Calculated properties

compound	symmetry	case	functional	result
hexagonal Ni3In2Ge	P6/mmm, hexagonal	-1.6% isotropic strain within the (11-20) plane	DFT (r2SCAN)	lowest zone-centre optic mode frequency (negative when imaginary) -46.26 1/cm
hexagonal TiPdGe	P-62m, hexagonal	-0.5% axial strain in the [11-20] direction	PET-OMat-S (machine-learned potential)	lowest zone-centre optic mode frequency (negative when imaginary) 70.45 1/cm
orthorhombic Li2GeSSe2	Imm2, orthorhombic	-	PET-MAD-S 1.6 (machine-learned potential)	lowest zone-centre optic mode frequency (negative when imaginary) 48.44 1/cm
MgAl2Se4	P-42m	-	DFT (PBEsol)	lowest zone-centre optic mode frequency (negative when imaginary) 83.28 1/cm; mean electronic dielectric constant ε∞ 5.710; Tr(κL)/3 at 300 K 8.794 W/(m·K); basal-plane (⊥ c) lattice thermal conductivity at T = 300 K 10.68 W/(m·K); κL along the c axis at 300 K 5.029 W/(m·K); direction-averaged lattice contribution to the thermal conductivity at 300 K with every element isotopically pure 9.145 W/(m·K)